- Mn-for-Al substitution at the coincidence-type interphase boundary between (110)-oriented RuAl and (0001)-oriented Ti, solute coverage 1 atom per 1.26 nm², 10:18 coincidence cell, 5.3° rotation, Ti strained -2.2% and -4.2%: DFT-r2SCAN (remark: not checked against measurements; an idealized interface, with no sites tried inside the Ti; a lower structure may exist; a lower, rearranged form isn't counted; the conductor would break within itself first) ΔE$_{FS}$ of a substitutional solute, bulk RuAl site to RuAl fracture surface (negative if bound) -0.11 eV
- substitutional Mg on Ru sites at the RuAl(110)/O-terminated α-quartz SiO$_2$(0001) coincidence interface, areal solute density 1/1.26 nm⁻², commensurate 10:6 surface cells, θ = 0°, ε(SiO$_2$) = 1.1%, -1%: DFT-r2SCAN (remark: not checked against measurements; an idealized interface, with no sites tried inside the SiO2; the partner has distorted; may not be fully relaxed; the host has moments that may be an artifact; the interface was relaxed in a higher electronic state; the conductor would break within itself first; the fracture surfaces are metastable; the bare oxygen-rich face may have a lower form) ΔE$_{FS}$ of a substitutional solute, bulk RuAl site to RuAl fracture surface (negative if bound) -1.55 eV
- Al substituting for Ru at the coincidence interface of RuAl(110) with N-terminated TiN(111), one antisite atom per 1.64 nm², matched at 13:21 surface cells, rotated by 11.3°, TiN strained by 1.7% and -1.2%: DFT-r2SCAN (remark: not checked against measurements; an idealized interface, with no sites tried inside the TiN; the host has moments that may be an artifact) free-surface segregation energy of an antisite atom in RuAl, segregated to the RuAl fracture surface (negative if bound) -0.96 eV
- Ti substituting for Ru at the coincidence interface of RuAl(110) with Ta-terminated WC-type TaN(0001), one solute atom per 1.51 nm², matched at 6:10 surface cells, rotated by 24.7°, TaN strained by 1.6% and -0.5%: DFT-r2SCAN (remark: not checked against measurements; an idealized interface, with no sites tried inside the TaN; its electronic state is unsure; the host has moments that may be an artifact; the conductor would break within itself first) ΔE$_{FS}$ of a substitutional solute, bulk RuAl site to RuAl fracture surface (negative if bound) -0.91 eV